Computed values

## AuAlS<sub>2</sub> (gold aluminum sulfide) (C2/c), (001) facet, slab thickness = 5.8 Å
HSE06 results
calculated smallest valence-to-conduction band gap at the same k-point: 3.021 eV

## ordered Ca<sub>2</sub>AgIn<sub>0.5</sub>Ga<sub>0.5</sub> (R-3m), Si at the Ga position (Si<sub>Ga</sub>), substituted fraction x = 1/4
HSE06 results
density of electronic states g(E) within roughly 0.4 eV on either side of the Fermi level: 0.494 states/eV per atom

## intermetallic Zr<sub>2</sub>ZnGa<sub>3</sub> (R-3m)
r2SCAN results
a-axis lattice constant: 5.259 Å
c lattice constant: 12.64 Å

## cubic double perovskite strontium aluminum tantalate, Re at the Ta position (Re<sub>Ta</sub>), substituted fraction x = 1/4
revTPSS results
net spin magnetic moment per cell: 2 μ_B
max. atomic spin moment m<sub>s</sub>: 1.462 μ_B

## Sc<sub>3</sub>BiN (scandium bismuth nitride) (R-3m)
r2SCAN results
ρ<sub>calc</sub>: 6.575 g/cm^3
mean NN distance: 2.430 Å
average nearest-neighbor distance around N (CN = 6): 2.244 Å

## intermetallic Mg<sub>4</sub>Pd<sub>3</sub> (R-3), neutral antisite Pd on the Mg sublattice (Pd<sub>Mg</sub>) (next to 7 Mg and 7 Pd), 28-atom supercell, Mg-rich conditions
HSE06 results
remark: doubtful: it includes the strain energy of another functional's geometry
ΔE<sub>f</sub>: 1.88 eV

## InSiTe<sub>3</sub> (P-31m)
LDA results
ΔE<sub>f</sub>: -0.18 eV/atom

## Ti<sub>4</sub>PdS<sub>8</sub> (titanium palladium sulfide) (I-4m2)
HSE06 results
calculated E<sub>g</sub>: 0.18 eV

## Al<sub>2</sub>Ga<sub>3</sub>InAs<sub>2</sub>Sb<sub>4</sub> (P1)
HSE06 results
calculated E<sub>g</sub>: 0.99 eV

## InPO4 (I41/amd), Ti substituting for In, 1 in 8
HSE06 results
calculated E<sub>LUMO</sub> − E<sub>HOMO</sub>: 3.071 eV
net spin magnetic moment per cell: 1 μ_B
max. atomic spin moment m<sub>s</sub>: 0.852 μ_B

## K<sub>3</sub>LaBr<sub>6</sub> (potassium lanthanum bromide) (R-3), (11-20) facet, slab thickness = 16.5 Å
SOGGA results
electron affinity χ: 2.88 eV

## ordered AlP<sub>0.5</sub>Sb<sub>0.5</sub> (R3m), neutral vacant Al site (Va<sub>Al</sub>) (next to 3 P and 1 Sb), 72-atom supercell, referenced to the pure elements
r2SCAN+D3(BJ) results
remark: doubtful: it includes the strain energy of another functional's geometry
ΔE<sub>f</sub>: 3.43 eV

## VPtGa (I4mm), (110) surface, 7.8 Å film
PBEsol results
specific surface energy: 1.99 J m⁻²

## SrHfP<sub>2</sub> (strontium hafnium phosphide) (R3m), (11-20) facet, slab thickness = 9.6 Å
HISS results
remark: doubtful: it includes the strain energy of another functional's geometry
specific surface energy: 1.07 J m⁻²

## VNi<sub>6</sub>Ge<sub>6</sub> (vanadium nickel germanide) (P6/mmm), (10-11) facet, slab thickness = 3.8 Å
r2SCAN+rVV10 results
work function Φ: 4.67 eV

## Co (cobalt) (Fm-3m), (111) facet, slab thickness = 18.0 Å
PET-OMat-S (machine-learned potential) results
specific surface energy: 2.06 J m⁻²
measured: Co (Fm-3m): mean surface energy = 1.95 J/m² (solid at melting point)

## TiTe<sub>3</sub> (titanium tritelluride) (P2<sub>1</sub>/m)
r2SCAN results
density of electronic states g(E) within roughly 0.4 eV on either side of the Fermi level: 0.336 states/eV per atom

## CuSbS<sub>2</sub> (copper antimony disulfide) (C2/c), (110) facet, slab thickness = 9.8 Å
HSE06 results
remark: doubtful: this k-mesh is coarse for a metal
electron affinity χ: 4.42 eV
measured: CuSbS2 (Pnma): electron affinity = 3.43 eV (XPS)

## Sc<sub>6</sub>CN<sub>2</sub> (C2/m), (100) facet, slab thickness = 20.6 Å
r2SCAN results
work function Φ: 2.67 eV

## CaMnF<sub>6</sub> (calcium manganese fluoride) (C2/m), (010) facet, slab thickness = 8.6 Å
r2SCAN+rVV10 results
net magnetic moment μ: 0.38 μB/atom

## Al<sub>3</sub>PAs<sub>2</sub> (Imm2)
r2SCAN results
a-axis lattice constant: 3.965 Å
unit-cell parameter b: 11.89 Å
c lattice constant: 5.607 Å

## ordered PbSnS<sub>1.5</sub>Se<sub>0.5</sub> (R-3m), (10-10) facet, slab thickness = 4.8 Å
HSE06 results
calculated smallest valence-to-conduction band gap at the same k-point: 0.799 eV

## ordered Ta<sub>0.5</sub>Nb<sub>0.5</sub>As<sub>1.25</sub>P<sub>0.75</sub> (Cm), neutral As self-interstitial (As<sub>i</sub>), 36-atom supercell, referenced to the pure elements
HSE06 results
remark: doubtful: it includes the strain energy of another functional's geometry
ΔE<sub>f</sub>: 4.26 eV

## intermetallic CeIrIn<sub>5</sub> (P4/mmm)
HSE06 results
density of electronic states g(E) within roughly 0.4 eV on either side of the Fermi level: 0.292 states/eV per atom
spin polarization near the Fermi level: -4.17 %
max. atomic spin moment m<sub>s</sub>: 0.969 μ_B

## MoRh2Zn (P4/mmm)
r2SCAN results
ΔE<sub>f</sub>: -0.34 eV/atom

## HfS2Cl2, sheet
HSE06 results
calculated maximum gap around the Fermi energy: 2.835 eV
calculated E<sub>LUMO</sub> − E<sub>HOMO</sub>: 2.835 eV

## Ga<sub>6</sub>As<sub>5</sub>Sb (P3m1)
r2SCAN results
a-axis lattice constant: 4.062 Å
c lattice constant: 19.92 Å

## Sc<sub>4</sub>FeTe (scandium iron telluride) (C2/c), (001) facet, slab thickness = 5.1 Å
HSE06 results
density of electronic states g(E) within roughly 0.2 eV on either side of the Fermi level: 0.621 states/eV per atom

## intermetallic Fe<sub>8</sub>Sn (I4/mmm)
PET-OMat-S (machine-learned potential) results
average volume per atom: 12.1 Å³/atom

## WTa<sub>2</sub>Se<sub>4</sub>Te<sub>2</sub> (P3m1), P at the Te position (P<sub>Te</sub>) (site 1 of 2), substituted fraction x = 1/8
LDA results
remark: doubtful: it includes the strain energy of another functional's geometry
substitution energy E<sub>sub</sub>: 0.12 eV

## In<sub>2</sub>GaAs<sub>3</sub> (indium gallium arsenide) (Pm), neutral vacant In site (Va<sub>In</sub>) (site 2 of 4), 24-atom supercell, referenced to the pure elements
r2SCAN results
remark: doubtful
ΔE<sub>f</sub>: 3.65 eV

## HgZn<sub>2</sub>Se<sub>3</sub> (mercury zinc selenide) (Cc)
HSE06 results
a-axis lattice constant: 7.160 Å
unit-cell parameter b: 12.44 Å
c lattice constant: 7.152 Å
ρ<sub>calc</sub>: 6.277 g/cm^3
mean NN distance: 2.499 Å
angle β between the conventional lattice vectors a and c: 109.2 deg